rhombohedral SrNi₂TeO₆ (#146) by r2SCAN+U -> phonon cut-off frequency ν_max 725 cm^-1, highest LO phonon frequency at Γ 719 cm^-1, average phonon frequency ⟨ω⟩ 346 cm^-1, Debye temperature ΘD based on the mean phonon frequency ⟨ω⟩ 664 K, largest phonon band gap 32 cm^-1, zero-point vibrational energy (ZPVE) 64.3 meV per atom
tetragonal AgZn₂AlTe₄ (#121) by r2SCAN+rVV10 -> phonon free energy at 50 K 24 meV per atom, phonon free energy at 100 K 17 meV per atom, phonon free energy at 200 K -9 meV per atom, phonon free energy at 298 K -46 meV per atom, phonon free energy at 600 K -204 meV per atom, phonon free energy at 1000 K -472 meV per atom